First-principles data

Within r2SCAN meta-GGA, an O atom (bonded to 3 In and 1 Zn; 3.31 Å from the defect) at an O vacancy (charge +2; the missing O was bonded to 2 In and 1 Ga; nearest metals In at 2.5 Å, Ga at 2.6 Å, In at 2.6 Å, In at 3.2 Å and In at 3.5 Å) in amorphous indium gallium zinc oxide with an atomic ratio of In:Ga:Zn = 4:1:1 (remark: such values missed their lab check; a learned potential made the glass; the sign means little, as η is near 1) is found to have a quadrupole coupling C_Q of ¹⁷O of 3.30 MHz and a field-gradient asymmetry η of 0.90.

An O atom (bonded to 1 In and 3 Zn; 3.03 Å from the defect) at interstitial H (charge -1; as H on metal; nearest metals Zn at 1.7 Å, Zn at 1.7 Å, Zn at 2.6 Å, In at 2.6 Å and In at 3.3 Å) in non-crystalline In-Zn oxide of metal composition In:Zn = 1:5 was studied in HSE06 on r²SCAN geometries (remark: such values missed their lab check; a learned potential made the glass; usually not the lowest form at this charge), where its quadrupole coupling C_Q of ¹⁷O equals 1.74 MHz.

F_i in Ta4N3 (space group I4/mmm, #139) (another low site, F takes a site of N and pushes that atom out, F next to 5 Ta and 4 N, host N displaced off the lattice sites, 0.66 Å from the nearest ideal N site) was studied in RPBE on rescaled r²SCAN geometries (remark: not checked against measurements), where its relative energy (above r2SCAN's most stable site, which has F next to 5 Ta and 3 N; without zero-point energy) equals 0.23 eV.

The Au_Si-Na_i complex in silicon-I (charge -2, atom: Au with 4 Si at 2.31 to 2.44 Å and 1 Na at 2.55 Å, part of the defect) was studied in r²SCAN ΔSCF (remark: such values missed their lab check, which had only other elements; the reference defect: the ground state's spin is unsure; one k-point can split like atoms by about 0.3 eV; the frozen core may make Au's shifts too large), where its initial-state part of the Au 4f shift (relative to Au on Si's site at charge -1) equals -1.11 eV.

Within r²SCAN+rVV10 on r²SCAN geometries, the recoil ejection of N from the surface of initially adsorbate-free Mo(110) slab with N added at an areal density of 10.7 nm⁻² (kick along the outward normal to the N atom, which has 3 N-Mo bonds to the surface and lies 0.33 Å below the highest atom, 0.84 nm² cell at 0 K) (remark: the same calculation in r2SCAN missed its lab check on differences between elements' cohesive energies) is found to have a frozen-atom removal energy (to take neutral N far away with every atom frozen) of 7.20 eV.

Within r²SCAN+rVV10//rev-vdW-DF2, the reaction Ru(chd)(CO)3* → Ru(CO)3* + chd* on Ru(10-15) precovered with 11.8 H per nm² (1.69 nm² cell, chd: 1,3-cyclohexadiene) (remark: the same calculation in rev-vdW-DF2 missed its lab check on clean surfaces' barriers; an adsorbed state may be short-lived; DFT didn't follow the whole path) is found to have an activation barrier from the adsorbed reactant of 1.24 eV.

Within r2SCAN meta-GGA, an O atom (bonded to 2 In and 2 Ga; 3.68 Å from the defect) at interstitial H (charge +1; as a hydroxyl; nearest metals Ga at 2.4 Å, In at 2.6 Å, Ga at 3.1 Å, Ga at 3.2 Å and In at 3.2 Å) in non-crystalline In-Ga oxide of metal composition In:Ga = 1:2 (remark: not checked against measurements; a learned potential made the glass; includes a lasting rearrangement of the glass; without the cell's charged background, about 0.2 eV higher per unit of positive charge; with the core hole its sign may differ) is found to have an initial-state O 1s binding-energy shift (relative to its element's mean in the defect-free film) of 0.18 eV and an initial-state O 1s binding-energy shift (relative to the same atom without the defect) of -0.16 eV.

Within HSE06 hybrid DFT, the Sc_Al-N_i complex in w-aluminum nitride (charge 0, spin 1/2, about Cs symmetry, nucleus: N with 1 N at 1.34 Å, 2 Al at 1.81 to 2.03 Å and 1 Sc at 2.08 Å, part of the defect and with the most spin, mean of 2 alike) is found to have a principal ¹⁴N hyperfine value (smallest in size) of -4.45 MHz, a principal ¹⁴N hyperfine value (middle in size) of -5.79 MHz, a principal ¹⁴N hyperfine value (largest in size) of 61.0 MHz and a core-polarization part of the isotropic ¹⁴N hyperfine coupling of -21.6 MHz.

An O atom (bonded to 2 In and 2 Zn at 1.92 to 2.12 Å) in amorphous indium gallium zinc oxide with an atomic ratio of In:Ga:Zn = 2:1:3 (defect-free, quenched sample 3) was studied in LAK on r²SCAN geometries (remark: such values missed their lab check; a learned potential made the glass), where its quadrupole coupling C_Q of ¹⁷O equals 3.60 MHz.

an extra La atom in amorphous ZrB2 (relaxed from the largest voids, mean over sites) was studied in r2SCAN meta-GGA (remark: a learned potential made the glass), where its Bader charge of La (at rest) equals 0.93 e, its Bader volume of La (at rest) equals 20.2 Å³, its magnetic moment of La (at rest) equals 0 μB and its distance from La to its nearest atom (at rest) equals 2.56 Å.

an additional S atom in a-TaN (in one cell, at the highest saddle of the easiest endless path, with nearby atoms N 1.65, Ta 2.42, Ta 2.59, Ta 2.60, Ta 2.67, Ta 2.86, Ta 3.05, Ta 3.07 Å away, without zero-point energy) was studied in RPBE on rescaled r²SCAN geometries (remark: not checked against measurements; the glass itself settled at a saddle, which makes this unsure; for H in metallic glasses such barriers are mostly above the measured ones; a learned potential made the glass), where its activation energy of permeation (per atom, from triplet S2 gas) equals 2.73 eV.

Within transition-state theory on RPBE//r²SCAN+rVV10, the reaction O-SiH(OH)2* + H2O → O-Si(OH)3* + H2 (co-reactant's ligand exchange; following O-H* + SiH(NMe2)3 → O-SiH(NMe2)2* + HNMe2 and then O-SiH(NMe2)2* + H2O → O-SiH(NMe2)(OH)* + HNMe2 and then O-SiH(NMe2)(OH)* + H2O → O-SiH(OH)2* + HNMe2; the grafted Si is bonded to one O of the surface) on OH-terminated α-cristobalite SiO2(101) with 4.9 OH nm⁻² as single silanols (1.63 nm² cell) (remark: r2SCAN+rVV10 missed its lab check on barriers; a higher saddle may lie on the way) is found to have a log10 of the rate of crossing the barrier in s⁻¹ (from the gas at 1 Torr, per free site, 100 °C) of -15.7, a log10 of the rate of crossing the barrier in s⁻¹ (from the gas at 1 Torr, per free site, 200 °C) of -11.9, a log10 of the rate of crossing the barrier in s⁻¹ (from the gas at 1 Torr, per free site, 300 °C) of -9.5, a log10 of the rate of crossing the barrier in s⁻¹ (from the gas at 1 Torr, per free site, 400 °C) of -7.8, a log10 of the rate constant of crossing the barrier in s⁻¹ (from the adsorbed state, 100 °C) of -9.3 and a log10 of the rate constant of crossing the barrier in s⁻¹ (from the adsorbed state, 200 °C) of -4.7.